First-principles data

α-cristobalite SiO2(101) with 4.9 single silanols per nm², reaction Hf-O-H* + Ti(OMe)4 → Hf-O-Ti(OMe)3* + MeOH (next cycle's ligand exchange; following O-H* + HfCl4 → O-HfCl3* + HCl and then O-HfCl3* + H2O → O-HfCl2(OH)* + HCl and then O-HfCl2(OH)* + H2O → O-HfCl(OH)2* + HCl and then O-HfCl(OH)2* + H2O → O-Hf(OH)3* + HCl; the grafted Hf is bonded to one O and one OH of the surface), 1.63 nm² cell by transition-state theory on HSE06-D3(BJ)//r2SCAN+rVV10 (remark: r2SCAN+rVV10 missed its lab check on barriers; the products lie above the transition state) -> log10 of the rate constant in s⁻¹ from the adsorbed state at 100 °C 2.4, log10 of the rate constant in s⁻¹ from the adsorbed state at 200 °C 4.5, log10 of the rate constant in s⁻¹ from the adsorbed state at 300 °C 5.9, log10 of the rate constant in s⁻¹ from the adsorbed state at 400 °C 6.9
ZnInGaO4 (R3m), Ge on Zn's site, ordered model, charge +2, no free-carrier scattering, 1e20 defects/cm³, averaged over directions by HSE06 (partly with r2SCAN force constants) + T-matrix and Boltzmann transport (remark: the same calculation in r2SCAN missed its lab check on dopants that give free carriers; the defect's scattering is probably a little low; the real, disordered material conducts heat much less well) -> 300 K lattice thermal conductivity with phonon MFPs boundary-limited to 20 nm 5.13 W/(m K), 300 K lattice thermal conductivity with phonon MFPs boundary-limited to 100 nm 8.71 W/(m K), 300 K lattice thermal conductivity with phonon MFPs boundary-limited to 1000 nm 14.5 W/(m K)
gaseous Co(SiCl3)(CO)2, name: dicarbonyl(trichlorosilyl)cobalt by ωB97M-V//ωB97X-D3(BJ) (remark: a ground state's spin is unsure) -> ground-state multiplicity 3
bare TiN(100), reaction [CH3O]* + Ru(EtCp)2 → EtCp* + [CH3O]Ru(EtCp) (Ru(EtCp)2 = bis(ethylcyclopentadienyl)ruthenium) at a full inhibitor layer of trimethoxy(propyl)silane (bound by Si(nPr)(OMe)3 → SiC5H13O2* + CH3O*; 1.7 per nm²), 1.78 nm² cell, gas at 10 Pa by transition-state theory on optB88-vdW//r2SCAN+rVV10 (remark: not checked against measurements; from a constrained structure, not a true saddle; its electronic state is in doubt; the final products' energy is unknown; with estimated vibrations) -> log10(r<sub>net</sub> / s⁻¹) per site at 150 °C, competing reactions neglected -62.6, log10(r<sub>net</sub> / s⁻¹) per site at 250 °C, competing reactions neglected -50.8, log10(r<sub>net</sub> / s⁻¹) per site at 350 °C, competing reactions neglected -42.8
wurtzite GaN (P63mc), Ru on Ga's site, charge +1, no free-carrier scattering, 1e20 defects/cm³, averaged over directions by HSE06 (partly with r2SCAN force constants) + T-matrix and Boltzmann transport (remark: the same calculation in r2SCAN missed its lab check on dopants that give free carriers; from a small supercell, whose images affect the defect strongly) -> κ<sub>lat</sub> at 300 K with the defects modeled as pure mass disorder 193 W/(m K)
individual Cu adatom on a bare (-111)-oriented monoclinic ZrO<sub>2</sub> substrate, adsorbed without reacting with the surface by rev-vdW-DF2 (remark: the same calculation in r2SCAN+rVV10 missed its lab check) -> E<sub>b</sub> = E<sub>slab</sub> + E<sub>atom</sub> − E<sub>slab</sub>+atom 1.24 eV
gas-phase ion-pair formation e⁻ + Mg(NEtMe)(OH) → Mg(OH)⁻ + NEtMe⁺ (rearranged) + e⁻ by PBE0-D3(BJ)//ωB97X-D3(BJ) (remark: not checked against measurements) -> minimum energy thermochemically required for the reaction at 0 K 6.88 eV
gas-phase dissociative electron attachment e⁻ + HMe-amd → CH3NCCH3⁻ + NHMe, parent molecule: N,N'-dimethylacetamidine by PBE0-D3(BJ)//ωB97X-D3(BJ) (remark: not checked against measurements) -> minimum energy thermochemically required for the reaction at 0 K 3.39 eV
SiF(CH<sub>3</sub>)<sub>3</sub>(a) → Si(CH<sub>3</sub>)<sub>3</sub>(a) + F(a) on the Ru(0001) facet by r2SCAN+rVV10//rev-vdW-DF2 (remark: the same calculation in rev-vdW-DF2 missed its lab check; a lower path, on which other bonds change too, may exist; only an estimate, as no saddle converged) -> activation energy from the adsorbed reactant 1.06 eV, transition-state energy referenced to the vapor-phase reactant 0.40 eV
monoclinic HfO2 (P21/c), interstitial Li, charge +1, atom: O with 1 Li at 1.81 Å and 3 Hf at 2.11 to 2.16 Å, 1.8 Å from the defect by r2SCAN ΔSCF (remark: such values missed their lab check) -> O 1s core-level shift relative to the same site in the perfect crystal 0.45 eV, O 1s BE shift referenced to the mean over O sites in the pristine host 0.21 eV, initial-state contribution to the O 1s core-level shift relative to the same site in the perfect crystal 0.36 eV, ΔE<sub>B</sub>(O 1s) due to final-state effects (vs. the same site in the pristine host) 0.09 eV
*Al(CH<sub>3</sub>)<sub>2</sub>ClI + *ScI<sub>2</sub> → *Al(CH<sub>3</sub>)ClI + *Sc(CH<sub>3</sub>)I<sub>2</sub> on the mixed Al/Sc-terminated Al<sub>3</sub>Sc(111) surface by optB88-vdW//rev-vdW-DF2 (remark: this method puts whole depositions too far uphill) -> reaction energy with each species adsorbed separately -0.52 eV
gas-phase protolysis CoCp2 + CH3OH → Co(CH3O)Cp + CpH by transition-state theory with Eckart tunneling on PBE0-D3(BJ)//ωB97X-D3(BJ) (remark: the same calculation in ωB97M-V missed its lab check on rates; needs a change of spin, so may be far slower) -> common logarithm of the quartet-path rate coefficient (cm³ molec⁻¹ s⁻¹) in the high-pressure limit (HPL) at 100 °C -21.6, common logarithm of the quartet-path rate coefficient (cm³ molec⁻¹ s⁻¹) in the high-pressure limit (HPL) at 200 °C -19.8, common logarithm of the quartet-path rate coefficient (cm³ molec⁻¹ s⁻¹) in the high-pressure limit (HPL) at 300 °C -18.6, common logarithm of the quartet-path rate coefficient (cm³ molec⁻¹ s⁻¹) in the high-pressure limit (HPL) at 400 °C -17.7
Sn at the Σ5 (310)[001] symmetric tilt grain boundary in fcc Rh, one solute atom per 0.91 nm² by r²SCAN (remark: only its sign was checked against measurements) -> Δ(2γ_int) per solute atom in the Rice-Wang model, solute at its most stable site on either fracture surface (negative = embrittling) -1.31 eV, change in work of separation per unit area (solute at its most stable site on either fracture surface) -0.23 J m-2
one Li atom on a substrate-free 1T-HfS<sub>2</sub> single layer with an isolated S vacancy in the upper atomic plane of S by r2SCAN+rVV10 (remark: not checked against measurements; a trap on the path costs more to leave) -> activation energy for passing through the sheet from above, starting from the landing site 2.19 eV, E<sub>b</sub>(bottom→top) through the sheet, referenced to the landing site 2.25 eV
an isolated pair of neutral O and Fe atoms, lowest electronic state found, head-on collision, by centre-of-mass energy by scalar-relativistic MP2 (remark: not checked against measurements; far from CCSD(T), as second order isn't enough) -> classical turning point at 1 eV 1.219 Å, classical turning point at 3 eV 1.173 Å, classical turning point at 10 eV 1.072 Å
reaction cyclo[CH2CH2CH2CH2CH2CH]* → cyclo[CH2CH2CH2CH2CHCH]* + H* on Mo/N-terminated β-Mo2N(001) by r2SCAN+rVV10//rev-vdW-DF2 (remark: the same calculation in rev-vdW-DF2 missed its lab check) -> activation energy from the adsorbed reactant 0.59 eV